DFT results

## organosilicate glass (SiCOH) with two methyl groups to three Si (modelled as Si27C18O45H54), reaction Si-CH3 + H2 → Si-H + CH4 of one molecule with one Si-CH3 bond, at one 1.83 Å bond picked as typical, with the attacked Si bonded to 3 O and 1 C, and the leaving C to 3 H and 1 Si at angles of 109°, 111° and 112° to the bond
PBE0-D3(BJ) on r2SCAN+rVV10 geometries results
remark: not checked against measurements; the glass is a bond-switching model
reactant complex energy with respect to the isolated molecule and the empty glass: -0.07 eV

## fluorosilicate glass (SiOF) with 7% F (modelled as Si36F8O68), reaction Si-F + HCl → Si-Cl + HF of one molecule with one Si-F bond, at one 1.58 Å bond picked as typical, with the attacked Si bonded to F at 1.58, O at 1.60, O at 1.60 and O at 1.63 Å, and the leaving F to 1 Si
r2SCAN+rVV10 results
remark: not checked against measurements; the glass is a bond-switching model
reactant complex energy with respect to the isolated molecule and the empty glass: -0.27 eV

## Hf2Si2O5N2 glass, reaction Hf-O + H2O → Hf-OH + H-O of one molecule with one Hf-O bond, scission of one 1.96 Å bond chosen for its low-energy product, with 6 O around the attacked hafnium and 2 Hf subtending 147° at the leaving oxygen
r2SCAN on r2SCAN+rVV10 geometries results
remark: not checked against measurements; a learned potential made the glass; other bonds change too; the search is unsure in glasses with a metal
reactant complex energy with respect to the isolated molecule and the empty glass: -1.55 eV

## hydrogenated amorphous silicon carbonitride (SiCN:H) with 39% H (modelled as Si36N22C28H54), reaction Si-C + H2 → Si-H + H-C of one molecule with one Si-C bond, at one 1.92 Å bond picked as typical, with the attacked Si bonded to 2 N and 2 C, and the leaving C to 4 Si at angles of 98°, 106° and 108° to the bond
PBE0-D3(BJ) on r2SCAN+rVV10 geometries results
remark: not checked against measurements; the glass is a bond-switching model
reactant complex energy with respect to the isolated molecule and the empty glass: -0.13 eV